DFT results

crystal	system	theory	remark	result
wurtzite AlN with Mg on 25% of the cation sites and Ta on 12.5% of the cation sites	(0001) film at 0% biaxial strain, one quasi-random Al30Mg12Ta6N48 cell, single domain	r2SCAN	not checked against measurements	elastic modulus C11 307 GPa; elastic modulus C12 127 GPa; elastic modulus C13 109 GPa; elastic modulus C33 234 GPa; elastic modulus C44 95 GPa
polar orthorhombic (Pca21) HfO2 with Cr on 18.8% of the cation sites and compensating vacancies on 4.69% of the O sites	stress-free, one quasi-random Hf26Cr6O61 cell, single domain, axis 1 the long one and 3 along the polarization as counted from fluorite	HSE06	not checked against measurements	elastic modulus C11 248 GPa; elastic modulus C22 353 GPa; elastic modulus C33 324 GPa; elastic modulus C23 98 GPa; elastic modulus C13 53 GPa; elastic modulus C12 105 GPa
wurtzite AlN with Ca on 25% of the cation sites and Hf on 25% of the cation sites	stress-free, one quasi-random Al24Ca12Hf12N48 cell, single domain	r²SCAN+rVV10	not checked against measurements	elastic modulus C11 229 GPa; elastic modulus C12 132 GPa; elastic modulus C13 109 GPa; elastic modulus C33 149 GPa; elastic modulus C44 78 GPa
wurtzite AlN with 8.33% Mg and 8.33% Si on the cation sublattice	(0001)-oriented film at +3% biaxial strain, single Al40Mg4Si4N48 special quasirandom structure, monodomain	r2SCAN	not checked against measurements	elastic modulus C11 333 GPa; elastic modulus C12 91 GPa; elastic modulus C13 102 GPa; elastic modulus C33 276 GPa; elastic modulus C44 127 GPa
Pca2₁ Hf0.5Zr0.5O2	(001) thin film under -3% epitaxial strain, equal biaxial, one Hf16Zr16O64 SQS supercell, single-domain, Cartesian 1 along the longest lattice vector of the polar cell, 3 along +P with fluorite as the zero of polarization	PBEsol	not checked against measurements	elastic modulus C11 475 GPa; elastic modulus C22 393 GPa; elastic modulus C33 423 GPa; elastic modulus C23 162 GPa; elastic modulus C13 153 GPa; elastic modulus C12 221 GPa
polar o-Hf0.5Zr0.5O2 with 6.25% of the cations replaced by Y and 1.56% of the O sites left vacant as compensation	(111) thin film under -1% epitaxial strain, equal biaxial, one Hf15Zr15Y2O63 SQS supercell, single-domain, Cartesian 1 along the longest lattice vector of the polar cell, 3 along +P with fluorite as the zero of polarization	PBEsol	not checked against measurements	elastic modulus C11 381 GPa; elastic modulus C22 380 GPa; elastic modulus C33 374 GPa; elastic modulus C23 132 GPa; elastic modulus C13 128 GPa; elastic modulus C12 161 GPa
wurtzite GaN with 25% Zn and 25% Hf on the cation sublattice	zero pressure, one Ga24Zn12Hf12N48 SQS, single-domain state	r2SCAN	not checked against measurements	elastic modulus C11 268 GPa; elastic modulus C12 131 GPa; elastic modulus C13 118 GPa; elastic modulus C33 208 GPa; elastic modulus C44 72 GPa
polar orthorhombic (Pca21) HfO2	(111) film at +2% biaxial strain, single domain, axis 1 the long one and 3 along the polarization as counted from fluorite	PBEsol	not checked against measurements	elastic modulus C11 317 GPa; elastic modulus C22 381 GPa; elastic modulus C33 378 GPa; elastic modulus C23 116 GPa; elastic modulus C13 87 GPa; elastic modulus C12 114 GPa
Gd-doped wurtzite GaN with Gd on 16.7% of cation sites	zero pressure, one Ga40Gd8N48 SQS, single-domain state	LDA	not checked against measurements	elastic modulus C11 286 GPa; elastic modulus C12 134 GPa; elastic modulus C13 117 GPa; elastic modulus C33 289 GPa; elastic modulus C44 73 GPa
wurtzite AlN with 12.5% Li and 12.5% P on the cation sublattice	zero pressure, one Al36Li6P6N48 SQS, single-domain state	HSE06	not checked against measurements	elastic modulus C11 325 GPa; elastic modulus C12 112 GPa; elastic modulus C13 100 GPa; elastic modulus C33 263 GPa; elastic modulus C44 102 GPa
B-doped wurtzite Ga0.75Sc0.25N with B on 8.33% of cation sites	zero pressure, one Ga32Sc12B4N48 SQS, single-domain state	PBEsol	not checked against measurements	elastic modulus C11 260 GPa; elastic modulus C12 125 GPa; elastic modulus C13 109 GPa; elastic modulus C33 254 GPa; elastic modulus C44 74 GPa
wurtzite GaN with 12.5% Sr and 12.5% Hf on the cation sublattice	zero pressure, one Ga36Sr6Hf6N48 SQS, single-domain state	LDA	not checked against measurements	elastic modulus C11 254 GPa; elastic modulus C12 125 GPa; elastic modulus C13 109 GPa; elastic modulus C33 261 GPa; elastic modulus C44 65 GPa
polar orthorhombic (Pca21) HfO2 with In on 3.12% of the cation sites and Nb on 3.12% of the cation sites	stress-free, one quasi-random Hf30InNbO64 cell, single domain, axis 1 the long one and 3 along the polarization as counted from fluorite	PBEsol	not checked against measurements	elastic modulus C11 379 GPa; elastic modulus C22 393 GPa; elastic modulus C33 384 GPa; elastic modulus C23 130 GPa; elastic modulus C13 115 GPa; elastic modulus C12 149 GPa
Pca2_1 Hf0.5Zr0.5O2:(La,Si) with 6.25% La and 3.12% Si on the cation sublattice and 1.56% charge-compensating V_O on the O sublattice	fully relaxed, one Zr15Hf14La2SiO63 special quasirandom structure (SQS), single-domain, x_1 along the long axis and x_3 along P, with P referenced to fluorite	LDA	not checked against measurements	elastic modulus C11 345 GPa; elastic modulus C22 350 GPa; elastic modulus C33 350 GPa; elastic modulus C23 130 GPa; elastic modulus C13 130 GPa; elastic modulus C12 140 GPa
polar orthorhombic ZrO2 (space group 29) with a cation-site Ce fraction of 12.5%	(001) thin film under 0% epitaxial strain, equal biaxial, one Zr28Ce4O64 SQS supercell, single-domain, Cartesian 1 along the longest lattice vector of the polar cell, 3 along +P with fluorite as the zero of polarization	r2SCAN	not checked against measurements	elastic modulus C11 326 GPa; elastic modulus C22 375 GPa; elastic modulus C33 372 GPa; elastic modulus C23 132 GPa; elastic modulus C13 107 GPa; elastic modulus C12 131 GPa
wurtzite ZnO with Ca on 41.7% of the cation sites	stress-free, one quasi-random Zn28Ca20O48 cell, single domain	LDA	not checked against measurements	elastic modulus C11 164 GPa; elastic modulus C12 117 GPa; elastic modulus C13 102 GPa; elastic modulus C33 95 GPa; elastic modulus C44 38 GPa
Al- and Nb-codoped o-HfO2 (Pca2₁), Al at 6.25% and Nb at 6.25% of the cation sublattice	fully relaxed, one Hf28Al2Nb2O64 special quasirandom structure (SQS), single-domain, x_1 along the long axis and x_3 along P, with P referenced to fluorite	PBEsol	not checked against measurements	elastic modulus C11 335 GPa; elastic modulus C22 384 GPa; elastic modulus C33 384 GPa; elastic modulus C23 128 GPa; elastic modulus C13 98 GPa; elastic modulus C12 128 GPa
Gd-doped wurtzite Al0.83Sc0.17N with Gd on 8.33% of cation sites	zero pressure, one Al36Sc8Gd4N48 SQS, single-domain state	LDA	not checked against measurements	elastic modulus C11 302 GPa; elastic modulus C12 153 GPa; elastic modulus C13 130 GPa; elastic modulus C33 239 GPa; elastic modulus C44 93 GPa
polar orthorhombic (Pca21) HfO2 with La on 6.25% of the cation sites and Nb on 6.25% of the cation sites	(001) film at +2% biaxial strain, one quasi-random Hf28La2Nb2O64 cell, single domain, axis 1 the long one and 3 along the polarization as counted from fluorite	LDA	not checked against measurements	elastic modulus C11 280 GPa; elastic modulus C22 371 GPa; elastic modulus C33 342 GPa; elastic modulus C23 118 GPa; elastic modulus C13 86 GPa; elastic modulus C12 97 GPa
wurtzite ZnO with Ca on 8.33% of the cation sites	(0001) film at -2% biaxial strain, one quasi-random Zn44Ca4O48 cell, single domain	PBEsol	not checked against measurements	elastic modulus C11 192 GPa; elastic modulus C12 125 GPa; elastic modulus C13 115 GPa; elastic modulus C33 225 GPa; elastic modulus C44 30 GPa
B-doped wurtzite GaN with B on 8.33% of cation sites	zero pressure, one Ga44B4N48 SQS, single-domain state	r²SCAN+rVV10	not checked against measurements	elastic modulus C11 385 GPa; elastic modulus C12 140 GPa; elastic modulus C13 103 GPa; elastic modulus C33 417 GPa; elastic modulus C44 104 GPa
polar orthorhombic HfO2 (space group 29) with a cation-site Ce fraction of 3.12%	fully relaxed, one Hf31CeO64 special quasirandom structure (SQS), single-domain, x_1 along the long axis and x_3 along P, with P referenced to fluorite	HSE06	not checked against measurements	elastic modulus C11 375 GPa; elastic modulus C22 420 GPa; elastic modulus C33 411 GPa; elastic modulus C23 135 GPa; elastic modulus C13 108 GPa; elastic modulus C12 145 GPa
polar orthorhombic (Pca21) ZrO2 with La on 12.5% of the cation sites and compensating vacancies on 3.12% of the O sites, with the dopants clustered on neighbouring sites	stress-free, Zr28La4O62 cell, single domain, axis 1 the long one and 3 along the polarization as counted from fluorite	r²SCAN+rVV10	not checked against measurements; the polar phase is strongly distorted	elastic modulus C11 286 GPa; elastic modulus C22 359 GPa; elastic modulus C33 362 GPa; elastic modulus C23 139 GPa; elastic modulus C13 96 GPa; elastic modulus C12 131 GPa
wurtzite-structure Al0.75Sc0.25N with 6.25% anion-site occupancy by oxygen and 2.08% charge-compensating metal-site vacancies	(0001)-oriented film at 0% biaxial strain, single Al35Sc12N45O3 special quasirandom structure, monodomain	LDA	not checked against measurements	elastic modulus C11 312 GPa; elastic modulus C12 150 GPa; elastic modulus C13 127 GPa; elastic modulus C33 234 GPa; elastic modulus C44 97 GPa
wurtzite-structure AlN alloyed with Y at 25% cation-site occupancy, Y atoms filling entire columns along c	σ = 0, Al36Y12N48 supercell, monodomain	HSE06	not checked against measurements	elastic modulus C11 280 GPa; elastic modulus C12 136 GPa; elastic modulus C13 108 GPa; elastic modulus C33 280 GPa; elastic modulus C44 91 GPa
germanium-doped Pca2_1 ZrO2 (6.25% of cation sites) with the dopants filling neighbouring cation planes perpendicular to the polar c axis successively	unstressed Zr30Ge2O64 supercell, single-domain, long axis labelled 1, positive 3 along the polarization relative to the fluorite parent phase	r²SCAN+rVV10	not checked against measurements	elastic modulus C11 312 GPa; elastic modulus C22 351 GPa; elastic modulus C33 389 GPa; elastic modulus C23 130 GPa; elastic modulus C13 102 GPa; elastic modulus C12 119 GPa
polar orthorhombic (Pca21) Hf0.5Zr0.5O2 with Sm on 6.25% of the cation sites and compensating vacancies on 1.56% of the O sites	stress-free, one quasi-random Hf15Zr15Sm2O63 cell, single domain, axis 1 the long one and 3 along the polarization as counted from fluorite	r²SCAN+rVV10	not checked against measurements	elastic modulus C11 368 GPa; elastic modulus C22 376 GPa; elastic modulus C33 369 GPa; elastic modulus C23 123 GPa; elastic modulus C13 113 GPa; elastic modulus C12 145 GPa
polar orthorhombic ZrO2 (space group 29) with a cation-site Ti fraction of 6.25%	(001) thin film under +2% epitaxial strain, equal biaxial, one Zr30Ti2O64 SQS supercell, single-domain, Cartesian 1 along the longest lattice vector of the polar cell, 3 along +P with fluorite as the zero of polarization	PBEsol	not checked against measurements	elastic modulus C11 214 GPa; elastic modulus C22 338 GPa; elastic modulus C33 333 GPa; elastic modulus C23 107 GPa; elastic modulus C13 66 GPa; elastic modulus C12 62 GPa
polar o-Hf0.5Zr0.5O2 with 3.12% of the cations replaced by Sr and 1.56% of the O sites left vacant as compensation	(111) thin film under +1% epitaxial strain, equal biaxial, one Zr16Hf15SrO63 SQS supercell, single-domain, Cartesian 1 along the longest lattice vector of the polar cell, 3 along +P with fluorite as the zero of polarization	LDA	not checked against measurements	elastic modulus C11 371 GPa; elastic modulus C22 377 GPa; elastic modulus C33 371 GPa; elastic modulus C23 125 GPa; elastic modulus C13 121 GPa; elastic modulus C12 149 GPa
polar orthorhombic (Pca21) HfO2 with La on 12.5% of the cation sites and compensating vacancies on 3.12% of the O sites	stress-free, one quasi-random Hf28La4O62 cell, single domain, axis 1 the long one and 3 along the polarization as counted from fluorite	LDA	not checked against measurements; the polar phase is strongly distorted	elastic modulus C11 340 GPa; elastic modulus C22 373 GPa; elastic modulus C33 377 GPa; elastic modulus C23 145 GPa; elastic modulus C13 141 GPa; elastic modulus C12 137 GPa
polar orthorhombic ZrO2 (space group 29) with a cation-site Ti fraction of 12.5%	(111) thin film under 0% epitaxial strain, equal biaxial, one Zr28Ti4O64 SQS supercell, single-domain, Cartesian 1 along the longest lattice vector of the polar cell, 3 along +P with fluorite as the zero of polarization	PBEsol	not checked against measurements	elastic modulus C11 261 GPa; elastic modulus C22 345 GPa; elastic modulus C33 337 GPa; elastic modulus C23 100 GPa; elastic modulus C13 56 GPa; elastic modulus C12 90 GPa
Pca2_1 Hf0.5Zr0.5O2:(Al,Sc) with 3.12% Al and 3.12% Sc on the cation sublattice and 1.56% charge-compensating V_O on the O sublattice	fully relaxed, one Hf15Zr15AlScO63 special quasirandom structure (SQS), single-domain, x_1 along the long axis and x_3 along P, with P referenced to fluorite	r²SCAN+rVV10	not checked against measurements	elastic modulus C11 351 GPa; elastic modulus C22 391 GPa; elastic modulus C33 392 GPa; elastic modulus C23 129 GPa; elastic modulus C13 105 GPa; elastic modulus C12 137 GPa